First-principles data

GaAs (space group No. 216), (111) coherent twin boundary, rotational twin, εzz = +3% (z normal to the twin plane), with the work term at that fixed stress included
functional: LDA on r2SCAN geometries
remark: not checked against measurements
fault energy: 18.8 mJ/m²

threefold-coordinated C atom (Si_3≡C•) near the interface of SiO2 on polar 4H-SiC faces, 0.8 Å into the 4H-SiC from interface 2, the C face, (000-1), of 4H-SiC against SiO2, total charge -1, reaction: C-H + H in a bond of the channel → bare C + H2
functional: r2SCAN
remark: one path at one site in one model; the bonds that change differ from those named; an end point may not be fully relaxed; a higher saddle may be missing; more than one step, with one saddle converged; the same calculation in HSE06 missed its lab check
energy of the transition state relative to the neutral dangling bond alone, H2 in the gas and an electron at the conduction edge of 4H-SiC: 1.72 eV

amorphous indium gallium oxide with an atomic In:Ga ratio of 3:1, In atom (with a share of the trapped electrons; neighbours O at 2.07, 2.09 and 2.20 Å; nearest metal In at 2.71 Å; 3.1 Å from the defect) at an O vacancy holding one H (charge -1; as H on metal; the missing O was bonded to 3 In and 1 Ga; nearest metals In at 2.0 Å, Ga at 2.1 Å, In at 2.5 Å, In at 3.3 Å and In at 3.6 Å)
functional: r2SCAN
remark: such values missed their lab check, which had only other elements; a learned potential made the glass; it may ionize in a larger cell; metals trap two of the electrons, and in HSE06 such forms are almost never as stable as charge +1; includes a lasting rearrangement of the glass
quadrupole coupling C_Q of ¹¹⁵In: 277 MHz
field-gradient asymmetry η: 0.17

gas-phase reaction Ga(C5Me5) → Ga + C5Me5
functional: ωB97M(2)//PBE0-D3(BJ)
remark: not checked against measurements
bond dissociation enthalpy at 298 K: 339.6 kJ/mol

gaseous [Sn(OtBu)2]2
functional: PBE0-D3(BJ)
dipole moment: 0.02 D
HOMO energy: -5.94 eV
calculated HOMO-LUMO gap: 5.09 eV
zero-point energy: 1318.3 kJ/mol
standard entropy at 298 K: 807 J/(mol K)
harmonic wavenumber of the strongest infrared band: 1227 cm-1

polar orthorhombic (Pca21) HfO2 with Al on 6.25% of the cation sites and compensating vacancies on 1.56% of the O sites, clamped to the polar phase's (111) plane at -1% biaxial strain, in its own lowest orientation, one quasi-random Hf30Al2O63 cell
functional: r2SCAN+rVV10
volume per cation site: 32.48 Å³
mean in-plane stress (positive if tensile): -3.8 GPa

the reaction CCCHO* → CHCC* + O* on Rh(211)
functional: harmonic transition-state theory on RPBE//rev-vdW-DF2
log10 of the forward rate constant in s⁻¹ (200 °C): 0.6
log10 of the forward rate constant in s⁻¹ (300 °C): 2.7
log10 of the forward rate constant in s⁻¹ (400 °C): 4.2
log10 of the backward rate constant in s⁻¹ (300 °C, per site at unit coverages): -0.3

low-density non-crystalline InGaZnO4 (mass density 5.24 g/cm³), O atom (bonded to 1 In and 2 Ga; 2.66 Å from the defect) at an O vacancy holding one H (charge -1; as H on metal; the missing O was bonded to 2 Ga and 1 Zn; nearest metals Ga at 2.0 Å, Ga at 2.2 Å, In at 2.6 Å, Zn at 2.6 Å and Ga at 3.3 Å)
functional: HSE06 on r2SCAN geometries
remark: such values missed their lab check; a learned potential made the glass; it may ionize in a larger cell; metals trap two of the electrons, and in HSE06 such forms are almost never as stable as charge +1
quadrupole coupling C_Q of ¹⁷O: 5.46 MHz